Computed values

Zn in hcp Ru at the symmetric tilt grain boundary with boundary plane (10-13) and rotation axis [1-210], Ru substitutional site, 2.3 Å off the boundary plane, 1 solute/0.67 nm² by DFT-r2SCAN (remark: this method missed its lab check) => segregation energy relative to a substitutional site in bulk Ru (negative = favorable segregation) -0.28 eV